First-principles data

[HSE06] Fe5Rh(100) (space group C2/m, no. 12), 4.3 Å thick (remark: doubtful): work function Φ = 3.3 eV
[r2SCAN+D3(BJ)] Nb8SeS3 (space group I4mm): cell volume per atom = 17 Å3/atom
[r²SCAN] Pd5SnGe (space group P4/mmm), neutral Pd-on-Sn antisite, 28-atom cell, from the pure elements: defect formation enthalpy ΔHf = 1.9 eV
[r²SCAN] RuAuZn2 (space group P4/mmm), neutral Au-on-Ru antisite, 32-atom cell: average outward relaxation of the first-neighbor shell around the defect = 0.048 Å, maximum atomic displacement in the host lattice = 0.063 Å
[r²SCAN] SnGe2SiO8 (space group Cmmm), neutral Ge vacancy, 24-atom cell, from the pure elements (remark: doubtful: it includes the strain energy of another functional's geometry): defect formation enthalpy ΔHf = 11.6 eV
[PBEsol] LaY3Po4 (space group Pm-3m, no. 221), bismuth atom occupying a polonium lattice site (next to 2 La and 4 Y), substitution level 1/16: N(E) within ~0.4 eV of EF = 0.702 states/eV per atom
[PBEsol] Sc4CoZnGa2 (space group R-3m, no. 166), neutral antisite zinc on the cobalt sublattice, 32-site supercell: N(E) within ~0.4 eV of EF = 0.566 states/eV per atom, spin polarisation in the vicinity of the Fermi level = 5.97 %, net magnetic moment of the simulation cell (spin only) = 1.312 μB, maximum site-projected spin moment = 0.806 μB
[PBEsol] Sr2PdPt3Sb4 (space group P-4m2, no. 115), neutral antisite antimony on the strontium sublattice, 30-site supercell: N(E) within ~0.4 eV of EF = 0.428 states/eV per atom
[r2SCAN+rVV10] Fe3Te8 (space group R-3): N(E) within ~0.4 eV of EF = 0.425 states/eV per atom, spin polarisation in the vicinity of the Fermi level = -3.28 %, maximum site-projected spin moment = 1.821 μB
[rVV10] Y3PdCu2(110) (space group P4/mmm, no. 123), 7.3 Å thick: work function Φ = 3.5 eV
[HLE16] Y2SSeH2 (space group P-3m1, no. 164), neutral vacancy on the yttrium sublattice, 24-site supercell: net magnetic moment of the simulation cell (spin only) = 3.001 μB, maximum site-projected spin moment = 0.271 μB
[vdW-DF3-opt1] Ti5Ge3 (space group P-31m), Sn substituting for Ge, 1 in 18 (remark: doubtful: it includes the strain energy of another functional's geometry): substitution energy = 1.2 eV
[MS-PBEl] YPt2Al(11-20) (space group R-3m, no. 166), 8.7 Å thick (remark: doubtful: it includes the strain energy of another functional's geometry): E_surf = 1.5 J/m2
[LDA] Sn3Si5 (space group I-42m, no. 121), arsenic atom occupying a tin lattice site (site 1 of 2), substitution level 1/15: theoretical width of the largest electronic gap close to EF = 0.480 eV, theoretical gap between the highest occupied and lowest unoccupied levels = 0.000 eV
[HSE06] ScNi2Zn (space group P4/mmm, no. 123), neutral vacancy on the nickel sublattice, 32-site supercell: N(E) within ~0.4 eV of EF = 0.276 states/eV per atom
[DSH] WO3 (space group P-421m, no. 113), germanium atom occupying a tungsten lattice site, substitution level 1/8 (remark: doubtful): theoretical width of the largest electronic gap close to EF = 1.947 eV [experiment: undoped WO3 (monoclinic): band gap = 2.6 eV (approximate value)]
[r2SCAN+SOC] Ca3STe2 (space group P63/mmc, no. 194): cell volume per atom = 29 Å3/atom
[r²SCAN] FrCuO (space group Cmcm, no. 63): average electron effective mass = 0.61 m0
[HSE06] Cu2Ge3O8 (space group C2/m), (100) surface, 9.6 Å film (remark: not the ground state): theoretical electronic band gap = 2.9 eV
[HISS] Rb2VSe5(001) (space group C2, no. 5), 14.8 Å thick (remark: not the ground state): theoretical electronic band gap = 0.5 eV
[LDA] HfZrRuCo (space group F-43m), (110) surface, 9.0 Å film: magnetization M = 0.0 μ_B/atom
[HISS] YbFe2Ge2 (space group I4/mmm, no. 139) (remark: doubtful: the result may owe much to the strain of another method's geometry): magnetization M = 1.1 μ_B/atom
[r²SCAN] Al4In2N5As (space group P1): ρ = 4.954 g/cc, mean nearest-neighbor separation = 1.980 Å, lattice constant a = 5.465 Å, lattice constant b = 5.747 Å, unit-cell edge length c = 5.893 Å, average bond length from In to its 3 closest atoms = 2.191 Å
[r²SCAN] SrNi2Si2(101) (space group I4/mmm, no. 139), 7.5 Å thick: N(E) within ~0.2 eV of EF = 0.490 states/eV per atom
[optB88-vdW] Hf2TaTe6 (space group C2/m): N(E) within ~0.4 eV of EF = 0.463 states/eV per atom
[LDA] Tl2Sn2S3 (space group C2/c, no. 15), indium atom occupying a tin lattice site, substitution level 1/8 (remark: doubtful: it includes the strain energy of another functional's geometry): substitution energy = 0.5 eV
[r2SCAN+D3(BJ)] Ti2Pt2SSe7 (space group P3m1, no. 156), neutral vacancy on the platinum sublattice (site 2 of 2), pure-element reservoirs, 36-atom supercell: defect formation enthalpy ΔHf = 3.5 eV
[HSE06] BaMgZn2Al2 (space group P-3m1, no. 164), indium atom occupying a zinc lattice site, substitution level 1/8: N(E) within ~0.4 eV of EF = 0.405 states/eV per atom
[r²SCAN] La2RuFeSi4 (space group Amm2, no. 38): cell volume per atom = 19 Å3/atom
[r2SCAN+SOC] Zr2RuGa3 (space group P63/mmc, no. 194): N(E) within ~0.4 eV of EF = 0.654 states/eV per atom
[r²SCAN] In5Ga3PAs7 (space group Pmm2, no. 25), aluminum atom occupying a gallium lattice site (next to 3 As and 1 P), substitution level 1/6: lattice constant a = 4.182 Å, lattice constant b = 8.357 Å, unit-cell edge length c = 11.86 Å, mean distance between the dopant and its 4 nearest neighbours = 2.474 Å, volume change per atom = -0.013 %
[r²SCAN] BaSrSe2O8 (space group R-3, no. 148): lattice constant a = 5.333 Å, unit-cell edge length c = 23.07 Å